Computed values

When the Σ33 (225)[1-10] symmetric tilt grain boundary in rock-salt MgO is calculated with PBEsol (remark: not checked against measurements), the interfacial work of separation is 2.14 J/m².
When the (-401) TB in β-Ga<sub>2</sub>O<sub>3</sub> is calculated with r2SCAN (remark: not checked against measurements), the interfacial work of separation is 1.16 J/m².
We ran PBEsol on the Σ85 (760)[001] symmetric tilt grain boundary in fcc Rh (remark: not checked against measurements; a lower structure may exist; may depend on the cell's size) and found that its interfacial work of separation is 4.84 J/m².
We ran RPBE on the Σ35 (513)[11-2] symmetric tilt grain boundary in fluorite CoSi2 (remark: not checked against measurements; may include another fault beside the boundary; a lower structure may exist) and found that its interfacial work of separation is 2.40 J/m².
We ran RPBE on the hcp Ru(0001)/3.5 C atoms per nm²/hcp Ru(0001) junction (listed from the bottom up, close-packed rows parallel) (remark: the same calculation in r2SCAN missed its lab check; an idealized interface) and found that its lowest work of separation over all cuts is 4.19 J/m².
When the Σ3 (112)[1-10] symmetric tilt grain boundary in CsCl-type RhAl is calculated with r2SCAN (remark: not checked against measurements), the interfacial work of separation is 3.93 J/m².
We ran r2SCAN on the Σ3 (110)/(114)[1-10] asymmetric tilt grain boundary in fluorite NiSi2 (remark: not checked against measurements; the cut leaves faces that lie above the crystal's plain ones) and found that its interfacial work of separation is 2.16 J/m².
When the (21-34)-twin boundary in A3-structured Re is calculated with RPBE (remark: not checked against measurements), the interfacial work of separation is 5.08 J/m².
When the (31-44) TB in WC-type MoP is calculated with PBEsol (remark: not checked against measurements), the interfacial work of separation is 3.10 J/m².
When the (1 0 11)[010] symmetric tilt boundary of C11b-MoSi<sub>2</sub> is calculated with RPBE (remark: not checked against measurements), the interfacial work of separation is 2.73 J/m².
We ran r2SCAN on the bcc W(001)/O (14.9 atoms/nm²)/bcc W(001) interface (listed from the bottom up, close-packed rows parallel) (remark: this method missed its lab check; an idealized interface; it has moments that may be an artifact) and found that its lowest work of separation over all cuts is 2.79 J/m².
We ran RPBE on the Σ19 (116)[1-10] symmetric tilt grain boundary in rock-salt TiN (remark: not checked against measurements) and found that its interfacial work of separation is 1.24 J/m².
We ran RPBE on the (101) TB in MnP-type NiSi (remark: not checked against measurements; a lower structure may exist) and found that its interfacial work of separation is 2.78 J/m².
When the B20 CoSi(001) / 7.8 C atoms per nm² / B20 CoSi(001) junction (listed from the bottom up, close-packed rows parallel) is calculated with r2SCAN (remark: this method missed its lab check; an idealized interface; a lower structure may exist), the lowest work of separation over all cuts is 2.78 J/m².
When the Σ51 (772)[1-10] symmetric tilt grain boundary in bcc Mo is calculated with PBEsol (remark: not checked against measurements), the interfacial work of separation is 4.68 J/m².
When the Σ87 (11 -7 2)[11-2] symmetric tilt grain boundary in bcc Ta is calculated with r2SCAN (remark: not checked against measurements; may depend on the cell's size), the interfacial work of separation is 4.08 J/m².
When the (10-14)[1-210] symmetric tilt grain boundary in AlB2-type TiB2 is calculated with r2SCAN (remark: not checked against measurements), the interfacial work of separation is 5.19 J/m².
When the Σ21 (541)[-111] symmetric tilt grain boundary in bcc Fe is calculated with PBEsol (remark: not checked against measurements), the interfacial work of separation is 4.51 J/m².
We ran RPBE on a junction of two C40-phase TaSi<sub>2</sub>(0001) electrodes separated by a layer of O with an areal density of 6.7 atoms nm⁻² (listed from the bottom up, close-packed rows parallel) (remark: the same calculation in r2SCAN missed its lab check; an idealized interface; the parted faces rebuild; a lower structure may exist) and found that its lowest work of separation over all cuts is 1.41 J/m².
When the Σ17 (334)[1-10] symmetric tilt grain boundary in diamond-cubic Si is calculated with r2SCAN (remark: not checked against measurements; may depend on the cell's size), the interfacial work of separation is 2.48 J/m².
We ran r2SCAN on the (40-43) twin boundary in WC-type WC (remark: not checked against measurements) and found that its interfacial work of separation is 4.36 J/m².
We ran r2SCAN on the coincidence interface of Al-terminated θ-CuAl2(001) with Ti(0001) (matched at 3:15 surface cells, rotated by 15°, Ti strained by 0.1% and -3.6%) (remark: this method missed its lab check; an idealized interface; the partner is strained, as a thick film wouldn't be; the partner has distorted; the interface was relaxed in a higher electronic state; its electronic or magnetic state is unsure) and found that its W<sub>sep</sub>, each face keeping its interfacial atoms is 3.29 J/m².
When the Σ75 (7-51)[11-2] symmetric tilt grain boundary in fcc Al is calculated with r2SCAN (remark: not checked against measurements), the interfacial work of separation is 1.74 J/m².
We ran PBEsol on the face-centred cubic Cu(111) / C / face-centred cubic Cu(111) stack with C at 12 × 10¹⁴ cm⁻² (listed from the bottom up, close-packed rows parallel, the two leads twinned) (remark: the same calculation in r2SCAN missed its lab check; an idealized interface; the parted faces rebuild; a lower structure may exist) and found that its lowest work of separation over all cuts is 2.60 J/m².
We ran RPBE on the Σ37 (610)[001] symmetric tilt grain boundary in CsCl-type IrAl (remark: not checked against measurements) and found that its interfacial work of separation is 3.42 J/m².
When the (410)[001] symmetric tilt CSL boundary (Σ = 17) in B1-phase TaC is calculated with PBEsol (remark: not checked against measurements), the interfacial work of separation is 2.06 J/m².
When the Ir2Si-terminated MnP-type IrSi(101) / 7.3 F atoms per nm² / Ir2Si-terminated MnP-type IrSi(101) junction (listed from the bottom up, close-packed rows parallel, the two leads twinned) is calculated with RPBE (remark: the same calculation in r2SCAN missed its lab check; an idealized interface; the parted faces rebuild; a lower structure may exist), the lowest work of separation over all cuts is 1.34 J/m².
When fcc Au Σ3 (110)/(114) [1-10] asymmetric tilt grain boundary is calculated with r2SCAN (remark: not checked against measurements), the interfacial work of separation is 1.85 J/m².
When the Ti-terminated C49 TiSi2(010) / 8 O atoms per nm² / Si2-terminated C49 TiSi2(010) junction (listed from the bottom up, close-packed rows parallel) is calculated with PBEsol (remark: the same calculation in r2SCAN missed its lab check; an idealized interface; the parted faces rebuild; a lower structure may exist), the lowest work of separation over all cuts is 1.53 J/m².
When the (22-41) TB in WC-type TaN is calculated with r2SCAN (remark: not checked against measurements), the interfacial work of separation is 3.74 J/m².
We ran RPBE on the Σ11 (332)[1-10] symmetric tilt grain boundary in L12 Al3Sc (remark: not checked against measurements; a lower structure may exist; may depend on the cell's size) and found that its interfacial work of separation is 1.68 J/m².
We ran PBEsol on the (107)[010] symmetric tilt boundary of C11b-WSi<sub>2</sub> (remark: not checked against measurements) and found that its interfacial work of separation is 3.44 J/m².